{"compound": "hexagonal CaZn5 intermetallic", "space_group": "P6/mmm, No. 191", "system": "(11-20)-oriented single crystal, current in the (11-20) plane at 90° to [0001], completely diffuse boundary scattering at the surfaces", "method": "r²SCAN + a Boltzmann size-effect model", "remark": "not checked against measurements; its bulk resistivity comes from a calculation that missed its lab check", "resistivity of a 5 nm wide square wire at 295 K [μΩ·cm]": 37.7, "resistivity of a 10 nm wide square wire at 295 K [μΩ·cm]": 25.4, "resistivity of a 20 nm wide square wire at 295 K [μΩ·cm]": 19.4}
{"compound": "hexagonal CaPt5 intermetallic", "space_group": "P6/mmm, No. 191", "system": "monocrystalline, zero surface specularity, mean over crystallographic orientations", "method": "PBEsol + a Boltzmann size-effect model", "remark": "not checked against measurements; its bulk resistivity comes from a calculation that missed its lab check", "resistivity of a 5 nm wide square wire at 295 K [μΩ·cm]": 42.0, "resistivity of a 10 nm wide square wire at 295 K [μΩ·cm]": 29.3, "resistivity of a 20 nm wide square wire at 295 K [μΩ·cm]": 22.9, "resistivity of a 50 nm wide square wire at 295 K [μΩ·cm]": 19.3}
{"compound": "D011 Al3Ni", "system": "(011)-oriented single crystal, current in the (011) plane at 90° to [100], completely diffuse boundary scattering at the surfaces", "method": "r²SCAN + a Boltzmann size-effect model", "remark": "not checked against measurements; its bulk resistivity comes from a calculation that missed its lab check", "resistivity of a 5 nm wide square wire at 295 K [μΩ·cm]": 36.5, "resistivity of a 10 nm wide square wire at 295 K [μΩ·cm]": 24.9, "resistivity of a 20 nm wide square wire at 295 K [μΩ·cm]": 18.9}
{"compound": "C15 Al2Sc", "space_group": "Fd-3m, No. 227", "system": "single-crystalline, (111) top surface, I ∥ [10-1], specularity parameter p = 0 at all surfaces", "method": "r²SCAN + a Boltzmann size-effect model", "remark": "not checked against measurements; its bulk resistivity comes from a calculation that missed its lab check", "resistivity of a 5 nm wide square wire at 295 K [μΩ·cm]": 42.1, "resistivity of a 10 nm wide square wire at 295 K [μΩ·cm]": 29.0, "resistivity of a 20 nm wide square wire at 295 K [μΩ·cm]": 22.2}
{"compound": "tetragonal MoSi2", "system": "monocrystalline, zero surface specularity, mean over crystallographic orientations", "method": "r²SCAN + spin-orbit coupling + a Boltzmann size-effect model", "remark": "not checked against measurements; its bulk resistivity comes from a calculation that missed its lab check", "resistivity of a 5 nm wide square wire at 295 K [μΩ·cm]": 140, "resistivity of a 10 nm wide square wire at 295 K [μΩ·cm]": 78.0, "resistivity of a 20 nm wide square wire at 295 K [μΩ·cm]": 46.8, "resistivity of a 50 nm wide square wire at 295 K [μΩ·cm]": 27.8}
{"compound": "L12 ScPd3", "space_group": "Pm-3m, No. 221", "system": "monocrystalline, zero surface specularity, mean over crystallographic orientations", "method": "r²SCAN + a Boltzmann size-effect model", "remark": "not checked against measurements; its bulk resistivity comes from a calculation that missed its lab check", "resistivity of a 5 nm wide square wire at 295 K [μΩ·cm]": 39.4, "resistivity of a 10 nm wide square wire at 295 K [μΩ·cm]": 25.9, "resistivity of a 20 nm wide square wire at 295 K [μΩ·cm]": 18.7, "resistivity of a 50 nm wide square wire at 295 K [μΩ·cm]": 14.1}
{"compound": "FeB-type HfSi", "system": "(010)-oriented single crystal, current in the (010) plane at 90° to [001], completely diffuse boundary scattering at the surfaces", "method": "r²SCAN + a Boltzmann size-effect model", "remark": "not checked against measurements; its bulk resistivity comes from a calculation that missed its lab check", "resistivity of a 5 nm wide square wire at 295 K [μΩ·cm]": 84.3, "resistivity of a 10 nm wide square wire at 295 K [μΩ·cm]": 51.3, "resistivity of a 20 nm wide square wire at 295 K [μΩ·cm]": 34.4}
{"compound": "cubic ScNi2In intermetallic", "space_group": "Fm-3m, No. 225", "system": "(001)-oriented single crystal, current in the (001) plane at 90° to [110], completely diffuse boundary scattering at the surfaces", "method": "r²SCAN + a Boltzmann size-effect model", "remark": "not checked against measurements; its bulk resistivity comes from a calculation that missed its lab check", "resistivity of a 5 nm wide square wire at 295 K [μΩ·cm]": 35.7, "resistivity of a 10 nm wide square wire at 295 K [μΩ·cm]": 24.6, "resistivity of a 20 nm wide square wire at 295 K [μΩ·cm]": 19.3}
{"compound": "φ-AgIn2", "system": "(100)-oriented single crystal, current in the (100) plane at 90° to [001], completely diffuse boundary scattering at the surfaces", "method": "r²SCAN + a Boltzmann size-effect model", "remark": "not checked against measurements; its bulk resistivity comes from a calculation that missed its lab check", "resistivity of a 5 nm wide square wire at 295 K [μΩ·cm]": 35.1, "resistivity of a 10 nm wide square wire at 295 K [μΩ·cm]": 23.5, "resistivity of a 20 nm wide square wire at 295 K [μΩ·cm]": 17.8}
{"compound": "orthorhombic Al6Re intermetallic", "space_group": "Cmcm, No. 63", "system": "single-crystalline, (010) top surface, I ∥ [100], specularity parameter p = 0 at all surfaces", "method": "r²SCAN + a Boltzmann size-effect model", "remark": "not checked against measurements; its bulk resistivity comes from a calculation that missed its lab check", "resistivity of a 5 nm wide square wire at 295 K [μΩ·cm]": 229, "resistivity of a 10 nm wide square wire at 295 K [μΩ·cm]": 155, "resistivity of a 20 nm wide square wire at 295 K [μΩ·cm]": 118}
{"compound": "tetragonal ScCu2Si2 (scandium copper silicide)", "space_group": "I4/mmm, No. 139", "system": "single-crystalline, (110) top surface, I ∥ [1-10], specularity parameter p = 0 at all surfaces", "method": "r²SCAN + a Boltzmann size-effect model", "remark": "not checked against measurements; its bulk resistivity comes from a calculation that missed its lab check", "resistivity of a 5 nm wide square wire at 295 K [μΩ·cm]": 35.7, "resistivity of a 10 nm wide square wire at 295 K [μΩ·cm]": 22.6, "resistivity of a 20 nm wide square wire at 295 K [μΩ·cm]": 15.8}
{"compound": "Ni3Sb", "space_group": "Pmmn", "system": "averaged over orientations, single crystal with fully diffuse surfaces, with the a axis shorter than b", "method": "r²SCAN + spin-orbit coupling + a Boltzmann size-effect model", "remark": "not checked against measurements; its bulk resistivity comes from a calculation that missed its lab check", "resistivity of a 5 nm wide square wire at 295 K [μΩ·cm]": 30.7, "resistivity of a 10 nm wide square wire at 295 K [μΩ·cm]": 21.2, "resistivity of a 20 nm wide square wire at 295 K [μΩ·cm]": 16.5, "resistivity of a 50 nm wide square wire at 295 K [μΩ·cm]": 13.9}
{"compound": "MoNi3", "space_group": "Pmmn", "system": "(011) top surface, current along [100], single crystal with fully diffuse surfaces, with the a axis shorter than b", "method": "r²SCAN + a Boltzmann size-effect model", "remark": "not checked against measurements; its bulk resistivity comes from a calculation that missed its lab check", "resistivity of a 5 nm wide square wire at 295 K [μΩ·cm]": 100, "resistivity of a 10 nm wide square wire at 295 K [μΩ·cm]": 70.9, "resistivity of a 20 nm wide square wire at 295 K [μΩ·cm]": 56.7}
{"compound": "D03 Cu3Al", "system": "monocrystalline, zero surface specularity, mean over crystallographic orientations", "method": "r²SCAN + a Boltzmann size-effect model", "remark": "not checked against measurements; its bulk resistivity comes from a calculation that missed its lab check; the phonons aren't converged; the lattice has imaginary phonons at 295 K in one or more functionals", "resistivity of a 5 nm wide square wire at 295 K [μΩ·cm]": 18.3, "resistivity of a 10 nm wide square wire at 295 K [μΩ·cm]": 11.3, "resistivity of a 20 nm wide square wire at 295 K [μΩ·cm]": 7.67, "resistivity of a 50 nm wide square wire at 295 K [μΩ·cm]": 5.54}
{"compound": "δ-Ni2Al3", "space_group": "P-3m1", "system": "(10-10) top surface, current in that plane and perpendicular to [-12-10], single crystal with fully diffuse surfaces", "method": "r²SCAN + a Boltzmann size-effect model", "remark": "not checked against measurements; its bulk resistivity comes from a calculation that missed its lab check", "resistivity of a 5 nm wide square wire at 295 K [μΩ·cm]": 28.3, "resistivity of a 10 nm wide square wire at 295 K [μΩ·cm]": 18.9, "resistivity of a 20 nm wide square wire at 295 K [μΩ·cm]": 13.2}
{"compound": "orthorhombic Mg2Cu intermetallic", "space_group": "Fddd, No. 70", "system": "orientation average, monocrystalline, completely diffuse surface scattering, lattice constants a < b < c", "method": "PBEsol + a Boltzmann size-effect model", "remark": "not checked against measurements; its bulk resistivity comes from a calculation that missed its lab check", "resistivity of a 5 nm wide square wire at 295 K [μΩ·cm]": 32.3, "resistivity of a 10 nm wide square wire at 295 K [μΩ·cm]": 19.2, "resistivity of a 20 nm wide square wire at 295 K [μΩ·cm]": 12.5, "resistivity of a 50 nm wide square wire at 295 K [μΩ·cm]": 8.38}